Computed values

| formula | space group | case | method | remark | result |
|---|---|---|---|---|---|
| ScAg2In4 | P4/mmm | Ga substituting for In, 1 in 16 | r²SCAN | - | near-Fermi-level density of states (DOS, window half-width ≈ 0.4 eV) 0.344 states/eV per atom |
| monoclinic Mo₄S₅Te₃ | Pm | Te(S)[0] center (site 5 of 5), 24-atom host supercell, chemical potentials taken from the elemental phases | r2SCAN+D3(BJ)-ATM | - | defect formation enthalpy ΔHf 1.0 eV |
| trigonal HfZrPtTe₆ | P3m1 | V(Te)[0] center (site 5 of 6), 36-atom host supercell, chemical potentials taken from the elemental phases | MACE-MPA-0 (machine-learned potential) | doubtful: it includes the strain energy of another functional's geometry | defect formation enthalpy ΔHf 1.5 eV |
| monoclinic Pt₂Cu₃Al₄ | P2/m | - | DFT-LDA | - | near-Fermi-level density of states (DOS, window half-width ≈ 0.4 eV) 0.355 states/eV per atom |
| ScPoBr | Pmmn | sheet, 1 layer | PET-MAD-S 1.6+D3(BJ) (machine-learned potential) | - | cleaving energy 0.2 J m⁻² |
| trigonal Ba₃CoTa₂O₉ | P-3m1 | Co(Ta)[0] center, 30-atom host supercell, chemical potentials taken from the elemental phases | r²SCAN | doubtful: the cell isn't fully relaxed | defect formation enthalpy ΔHf 9.0 eV |
| RuIrNi2Al4 | R-3m | (11-20) surface, 6.2 Å film | HSE | - | theoretical electronic band gap 0.0 eV |
| hexagonal Y₂MnGa₃(10-10) surface | P6₃/mmc | 14.3 Å thick film | optB88-vdW | - | near-Fermi-level density of states (DOS, window half-width ≈ 0.2 eV) 0.708 states/eV per atom; spin polarization around the Fermi energy -14.29 %; maximum local spin moment 3.357 Bohr magnetons |
| monoclinic Y₂FeC₂(010) surface | C2/m | 10.0 Å thick film | r²SCAN | - | theoretical electronic band gap 0.0 eV |
| tetragonal BaSrZn₂ | P4/mmm | Oᵢ[0] center, 32-atom supercell | r²SCAN | - | maximum host-atom displacement 0.185 Å |
| monoclinic ZrS₃ | P2₁/m | Zn(S) center (site 2 of 3), 1 out of 36 | rVV10 | doubtful: the k-mesh, or the interpolation on it, may be too coarse | substitution energy E_sub 0.6 eV |
| MoCo5 | P-62m | (10-10) surface, 3.8 Å film | r²SCAN | - | magnetic moment 1.7 μB/atom |